1. Ge2SiC [Pm, #6], In atom occupying a Si lattice site (next to 3 C), 1 in every 6 substituted: DFT-LDA density of electronic states g(E) within roughly 0.4 eV on either side of the Fermi level 0.096 states/eV per atom
2. SrPd4Ag [F-43m, #216]: AM05 density of electronic states g(E) within roughly 0.4 eV on either side of the Fermi level 0.603 states/eV per atom
3. L12 TiPd3 [Pm-3m, #221], Cd atom occupying a Pd lattice site, 1 in every 24 substituted: PBEsol+SOC density of electronic states g(E) within roughly 0.4 eV on either side of the Fermi level 1.123 states/eV per atom
4. Hf2Zr2MoWIr2 [P-4m2, #115]: r²SCAN+SOC density of electronic states g(E) within roughly 0.4 eV on either side of the Fermi level 0.749 states/eV per atom, enthalpy of mixing ΔH_mix from the F-43m end members HfZrMoIr and HfZrWIr 0.679 meV atom⁻¹